DFT results

Formula & System & Theory & Remark & Bader charge of Zn (ground state) [e] & Bader charge of Zn (with the core hole, counting its charge) [e] \\
\hline
hydroxylated (0001) surface of wurtzite ZnO with 5.6 bridging OH groups per nm² & surface Zn atom (bonded to 3 O, and to O of the adsorbate; 1.3 Å below the adsorbate-free surface's top heavy atom) beside intact adsorbed hexafluoroacetylacetone (enol), adsorbed at a surface density of 0.92 × 10¹⁴ per cm² & r2SCAN on r2SCAN+rVV10 geometries & the slab has an unscreened polarization field; a bond of the surface opens & 1.34 & 1.93 \\